Calculated properties

r2SCAN on HSE06 geometries predicts that the Al-Be pair (Al_C–Be_C) in cubic diamond (C) (charge +1, spin 1, about C3v symmetry, nucleus: C with 3 C at 1.51 to 1.58 Å, 1 Be at 1.66 Å and 1 Al at 2.14 Å, 3.02 Å from the atom with the most spin, mean of 3 alike) (remark: in a test radical the isotropic part was over 25% off the all-electron value) has a ¹³C isotropic hyperfine parameter a_iso of 4.87 MHz and an axial component b of the carbon-13 hyperfine tensor (A∥ = a + 2b) of 2.50 MHz.
HSE predicts that the Be-vacancy pair (Be_Al–V_N) in wurtzite AlN (charge +1, spin 1/2, about Cs symmetry, nucleus: N with 4 Al at 1.84 to 1.91 Å, 1.84 Å from the atom with the most spin, mean of 2 alike) has a ¹⁴N Fermi contact hyperfine constant of 6.32 MHz, a dipolar hyperfine coupling T of ¹⁴N (A∥ = A_iso + 2T) of 1.57 MHz, a CQ(¹⁴N) of 0.34 MHz, an EFG asymmetry (Vxx − Vyy)/Vzz of 0.49, an atomic spin population (Voronoi partitioning) of 0.031 electrons and a l = 0 projected spin population in the atom's PAW sphere of 0.002 electrons.
rev-vdW-DF2 gives HfH(cyclo[CCHCHCHCH])Cp adsorbed on Hf/N-terminated HfN(100) (remark: this method missed its lab check) an energy of formation from Hf(s), CH4(g) and H2(g) of 7.65 eV.
r2SCAN+rVV10 predicts that a shorted capacitor of wurtzite Al0.75Y0.25N (0001) between Zr(0001) electrodes (8 cation planes thick, ordered alloy with zigzag chains of the rarer cation, hcp Zr strained to fit the film, single domain, planes counted from the interface that the polarization points away from) (remark: not checked against measurements; an interface reacted) has a mean net Bader charge on the cations of cation layer 7 of 2.28 e and a mean net Bader charge on the cations of cation layer 8 of 1.49 e.
RPBE ΔSCF on r2SCAN+rVV10 geometries gives a C atom (in C5H16NSi2; bonded to 3 H and Si; one of 5 alike) of reacted SiMe3(NHSiMe3) (split into C5H16NSi2 (on Ru) and CH3 (on Ru)) on clean RuAl(110) (coverage 1.00 per nm²) (remark: not checked against measurements; other products may be lower) a core-level C 1s binding-energy shift (relative to C bonded to 3 H and Si in gaseous SiMe3(NHSiMe3), after adding the adsorbate-free surface's work function) of -0.82 eV.
G0W0@ωB97X-D3(BJ)//ωB97X-D3(BJ) gives gaseous Rh(C5Me5)(CO)2 (name: dicarbonyl(pentamethylcyclopentadienyl)rhodium) (remark: not checked against measurements) a vertical ionization energy from occupied level 7 (counted from the HOMO, degenerate levels as one) of 11.9 eV, a vertical ionization energy from occupied level 8 (counted from the HOMO, degenerate levels as one) of 12.0 eV, a vertical ionization energy from occupied level 9 (counted from the HOMO, degenerate levels as one) of 12.7 eV, a vertical ionization energy from occupied level 10 (counted from the HOMO, degenerate levels as one) of 13.1 eV, a vertical ionization energy from occupied level 11 (counted from the HOMO, degenerate levels as one) of 13.5 eV and a vertical ionization energy from occupied level 12 (counted from the HOMO, degenerate levels as one) of 14.1 eV.
DD-r2SCAN + one-dimensional multiphonon theory with HSE06 coupling predicts that the Hf-vacancy pair (Hf_Ga–V_Ga) in monoclinic Ga2O3 (on the Ga site with 4 O neighbours at a mean 1.84 Å and the Ga site with 4 O neighbours at a mean 1.84 Å, net spin 1 μB at charge -1 and 0 μB at charge -2, in a metastable form at charge -1) (remark: it has rearranged away from the named sites; one charge is never the lowest (negative U); the host also self-traps holes; from an extrapolated curve; such values missed their lab check badly, and real capture can be far faster) has a direct MPE hole capture cross section at 300 K (initial charge -2) of 1.7e-15 cm².
r2SCAN with semicore states gives an O atom (bonded to 3 In at 2.12 to 2.16 Å) in amorphous In2O3 (defect-free, quenched sample 7) (remark: such values missed their lab check; a learned potential made the glass) a ¹⁷O C_Q of 3.81 MHz.
TASK on r2SCAN geometries gives GaN (P63mc) with Hg on 6.25% of the Ga sites (2.7×10²¹ cm⁻³) (periodic array of neutral dopants, at the undoped r2SCAN lattice, no spin-orbit coupling) (remark: not checked against measurements) a CBM shift upon doping, with host-core alignment of -0.145 eV, a remaining spectral weight at the bottom of the conduction band of 96 %, a Hg character of the CBM of 6.5 % and a minority-spin CBM minus majority-spin CBM of 0.074 eV.
B2GP-PLYP-D3(BJ)//ωB97X-D3(BJ) gives the gas-phase dissociative ionization e⁻ + Sc(NH2)(OEt)2 → Sc(OEt)2 + NH2⁺ + 2 e⁻ (remark: not checked against measurements) a thermodynamic threshold energy at 0 K of 15.31 eV.
ωB97M-V//ωB97X-D3(BJ) predicts that gaseous Cr(CO)4(CNMe) (name: tetracarbonyl(methyl isocyanide)chromium) (remark: not checked against measurements; far from the other functionals; the double hybrid and the other functionals disagree; a ground state's spin is unsure) has an adiabatic ionisation potential (AIP) of 6.51 eV.
rev-vdW-DF2 gives the reaction MoCp(CO)2(NO)* → Mo(cyclo[CCHCHCHCH])(CO)2(NO)* + H* on Mo(321) precovered with 6.6 CO per nm² (1.67 nm² cell) a C–H distance in the transition state, breaking bond of 1.70 Å, a modulus of the imaginary harmonic frequency of the transition structure on a rigid slab of 728 cm-1, a q_ads(TS), net Bader charge of -3.46 e and a zero-point energy correction to the forward activation energy of -0.16 eV.
LDA on r2SCAN+rVV10 geometries gives the Pt(111)/w-Al0.67Sc0.33N(0001)/Pt(111) capacitor in short circuit (8 cation planes thick, ordered alloy with zigzag chains of the rarer cation, fcc Pt strained to fit the film, abrupt single-domain model, with Hf in place of all the outermost cations at its top interface, at the top electrode) (remark: the same calculation in r2SCAN+rVV10 missed its lab check; includes any change in the interface's bonding) a change in electron barrier height on polarisation reversal (pointing away from the electrode minus towards it) of 1.37 eV.
r²SCAN gives the Mn interstitial in ordered In0.5Al0.5P in P-4m2, no. 115 a nearest-neighbour Mn–P distance, charge state +2 of 2.41 Å, a nearest-neighbour Mn–P distance, charge state +1 of 2.40 Å and a nearest-neighbour Mn–P distance, charge state 0 of 2.30 Å.
r²SCAN predicts that the O-Sn pair (O_N–Sn_Ga) in alpha-GaN (charge 0, Cs symmetry, local vibrational mode: the only one, in a phonon gap) (remark: its lab check passed, but had no case like this) has a vibrational frequency in the harmonic approximation of 357 cm-1 and an ω_harm (¹⁶O→¹⁸O at defect O) of 353 cm-1.
ωB97M-V/C-PCM//B3LYP-D4 predicts that the aqueous cleavage of the Si-O bond of Si(OH)2-O in the ring Si(OH)2O(SiH2O)4 (a cluster model of SiO2) by HF2⁻ with NH4⁺ (3 further explicit waters, etchant at 1 mol/L, its parts already together, associative path) (remark: this method missed its lab check; in ωB97M-V/SMD it lies below a neighboring minimum, so is no barrier from that side) has a G(TS2) − G(separated reactants) for H transfer at 25 °C of 34.2 kJ mol⁻¹.
GGA-PBEsol predicts that the band of the bend of OH bonded to Hf and two Zr (the lower in wavenumber of 2 such; one mode per cell) at the reacting site before the step O-HfCl3* + H2O → O-HfCl2(OH)* + HCl (earlier: HfCl4 binds at O-H and loses Cl as HCl) on hydroxylated monoclinic ZrO2(-111), with 4.5 bridging OH per nm² (1.3 nm² cell) (remark: not checked against measurements) has an IIR per cell (E ⊥ surface) of 14 km/mol.
LAK on r2SCAN geometries predicts that an O atom (bonded to 2 Ga and 1 Zn at 1.81 to 2.03 Å) in amorphous In-Ga-Zn oxide (In:Ga:Zn = 1:4:1) (defect-free, quenched sample 3) (remark: such values missed their lab check; a learned potential made the glass) has a ¹⁷O C_Q of 5.07 MHz.
TASK on r2SCAN geometries predicts that MgZnO2 (Pmc21) with 12.5% of the Mg sites occupied by Si (2.6×10²¹ cm⁻³) (ordered alloy, periodic array of neutral dopants, at the undoped r2SCAN lattice, no spin-orbit coupling) (remark: not checked against measurements) has a doping-induced valence band edge shift (aligned at the host cores) of -0.187 eV, a Bloch character retained by the valence band edge of 79 %, an atom-projected weight of Si at the valence band edge EV of 0.2 %, a CBM shift upon doping, with host-core alignment of -0.584 eV, a remaining spectral weight at the bottom of the conduction band of 94 % and a Si character of the CBM of 2.2 %.
HSE06-D3(BJ) on r2SCAN+rVV10 geometries predicts that an antiparallel bilayer of GaSe-type AlS on PtS2 in AbC CbbC stacking (sites lettered from the bottom, anions in capitals, strained to a common lattice) (remark: not checked against measurements; sensitive to the layer spacing, which this method didn't relax) has an energy relative to AbC AccA stacking of 113.44 meV per unit cell.
LAK on r2SCAN geometries predicts that an O atom (bonded to 3 In and 1 Zn; 3.26 Å from the defect) at interstitial H (charge +1; as a hydroxyl; nearest metals Zn at 2.3 Å, Zn at 2.4 Å, Zn at 2.6 Å, In at 2.8 Å and Zn at 3.0 Å) in amorphous 5:1:3 indium-gallium-zinc oxide (remark: such values missed their lab check; a learned potential made the glass) has a ¹⁷O C_Q of -2.44 MHz.
r²SCAN predicts that a Ge dangling bond (backed by two Ge and one Si) with added Cl near the interface of SiO2 on relaxed Si0.25Ge0.75(001) (0.5 Å into the Si0.25Ge0.75 from interface 2) (remark: one site in one model; the site was built around H, so may be tight; a lower structure may be missing; not checked against measurements) has an energy gain on capture of a free Cl atom (positive if bound) without change of the charge state 0 of 3.44 eV, an energy cost of removing the bound Cl as a free atom with the Fermi energy at the valence band edge Ev of Si0.25Ge0.75 of 3.24 eV, an energy released on binding a free Cl atom with the Fermi level in the middle of the Si0.25Ge0.75 band gap of 3.00 eV and an energy cost of removing the bound Cl as a free atom with EF at the conduction band edge of Si0.25Ge0.75 of 2.76 eV.
r2SCAN+rVV10 gives the short-circuited Rh/o-Hf0.5Zr0.5O2/Rh heterostructure (polar Pca2_1 phase, all layers (111)-oriented) (10 cation planes thick, ordered alloy, fcc Rh strained to fit the film, abrupt single-domain model, polarization counted from cubic fluorite, planes counted from the interface that the polarization points away from) (remark: not checked against measurements) a g(EF) for cation layer 1 of 0.050 per eV per cation, a g(EF) for cation layer 2 of 0.0029 per eV per cation, a g(EF) for cation layer 3 of 0.00013 per eV per cation, a g(EF) for cation layer 4 of 8e-06 per eV per cation, a g(EF) for cation layer 5 of 4.7e-07 per eV per cation and a g(EF) for cation layer 6 of 5.3e-07 per eV per cation.
PBEsol ΔSCF on r2SCAN geometries gives the F-vacancy pair (F_O–V_Ge) in α-quartz GeO2 (charge -3, atom: O with 2 Ge at 1.75 to 1.90 Å, part of the defect) (remark: such values missed their lab check; an unsure alignment) a binding-energy shift of the O 1s photoemission peak from its position in the defect-free material of -2.84 eV.
r²SCAN predicts that an In atom (bonded to 6 O; 3.35 Å from the defect) at an O vacancy with one H 2.1 Å away (charge -1; as H on metal; the missing O was bonded to 3 In and 1 Zn; the metals nearest to the vacant site are In at 1.6 Å, In at 1.8 Å, Zn at 2.4 Å, In at 2.8 Å and In at 3.5 Å) in amorphous 10:1:1 indium-gallium-zinc oxide (remark: not checked against measurements; a learned potential made the glass; it may ionize in a larger cell; metals trap two of the electrons, and in HSE06 such forms are almost never as stable as charge +1; without the cell's charged background, about 0.2 eV higher per unit of positive charge; with the core hole its sign may differ) has an In 1s binding energy shift in the initial-state approximation, relative to the In mean in the pristine film of 0.01 eV and a defect-induced initial-state shift in the In 1s binding energy of the same atom of 0.06 eV.
r²SCAN predicts that Sb migration by the vacancy mechanism in HfC in Fm-3m (on C's site, paired with a vacancy of C) has a q_Bader(Sb) at the transition state of -0.58 e, a m_Sb at the TS of 0 μ_B, a V_rel (saddle point) of 29.2 Å3, a closest Sb-C contact in the saddle-point configuration of 2.11 Å and a closest Sb-Hf contact in the saddle-point configuration of 2.59 Å.
r2SCAN+rVV10 gives 1L Al2Se2Te (α-In2Se3 prototype, bottom→top Se-Al-Te-Al-Se) (lowest form kept from a search in a 1×2 cell, on the polar form's lattice, space group C2) (remark: not checked against measurements; only roughly relaxed, and may have returned to the polar or another known form) a size of the electrostatic potential jump across it of 0.00 V and a thickness measured from the bottom atomic plane to the top atomic plane of 6.32 Å.
r2SCAN+rVV10//rev-vdW-DF2 gives the reaction SiH3CH3* → CH3* + SiH3* on Si-terminated CoSi2(111) precovered with 0.7 iPr-dad per nm² (1.49 nm² cell, iPr-dad: 1,4-diisopropyl-1,4-diazabutadiene) (remark: the same calculation in rev-vdW-DF2 missed its lab check on clean surfaces' barriers) an intrinsic activation energy of the surface step, from the adsorbed reactant of 1.92 eV, a transition-state energy relative to the separately adsorbed products of 2.92 eV and a transition-state level on the energy profile, with the gas-phase reactant as zero of 1.56 eV.
LAK on r2SCAN geometries predicts that an O atom (bonded to 2 In and 2 Zn; 3.96 Å from the defect) at interstitial H (charge +1; as a hydroxyl; nearest metals Zn at 2.2 Å, Zn at 2.4 Å, Zn at 2.4 Å, Zn at 2.5 Å and Zn at 3.2 Å) in amorphous In-Ga-Zn oxide (In:Ga:Zn = 2:1:3) (remark: such values missed their lab check; a learned potential made the glass; includes a lasting rearrangement of the glass) has a ¹⁷O C_Q of 2.68 MHz.
LDA predicts that rutile TiO2 with 2 La for Ti and 1 O vacancy in 8 formula units (lowest arrangement found, (101) film clamped to the lattice of SnO2, space group P1, the ideal rutile cell's axes) (remark: not checked against measurements; the rutile cell is probably only metastable; the rutile cell is partly reconstructed; for one orientation of the dopants; the film keeps a shear from its dopants' order; undoped rutile TiO2 comes out much too soft; includes local shifts around the defects) has a P_ionic from formal oxidation states of 11.5 μC/cm².
BEEF-vdW + harmonic transition-state theory on rescaled rev-vdW-DF2 geometries and vibrations gives hydrogen out-diffusion at the Si-terminated C49-TiSi2(021) surface (axes a < c < b, the most weakly bound atom of an adsorbed layer of 9.8 H atoms/nm² (8 per cell), with the others left on the surface, from its most stable site 2.37 to 4.73 Å deep to that up to 2.37 Å deep, no tunneling) (remark: not checked against measurements; the real surface would probably be partly covered by its own adatoms; metastable, as a structure with another adatom moved lies lower; a lower minimum on the inner side makes the barrier from there higher; the saddle leads to a state with another adatom moved) a log10 of the rate coefficient in 1/s at 200 °C of 13.0, a log10 of the rate coefficient in 1/s at 300 °C of 13.1 and a log10 of the rate coefficient in 1/s at 400 °C of 13.1.
r²SCAN predicts that cleavage on the (11-20) plane of Ti in P63/mmc (cut between atomic planes 1.47 Å apart) (remark: in r2SCAN the structure is unstable, or nearly so, even before it's strained; r2SCAN probably overstates the clean faces' magnetism) has a largest local moment μ_max for a cleavage gap opened by 0.8 Å without relaxation of 0.46 μ_B, a largest local moment μ_max for a cleavage gap opened by 1.05 Å without relaxation of 0.58 μ_B, a largest local moment μ_max for a cleavage gap opened by 1.4 Å without relaxation of 0.73 μ_B, a largest local moment μ_max for a cleavage gap opened by 1.9 Å without relaxation of 0.85 μ_B, a largest local moment μ_max for a cleavage gap opened by 2.6 Å without relaxation of 0.90 μ_B and a largest local moment μ_max for a cleavage gap opened by 3.6 Å without relaxation of 0.90 μ_B.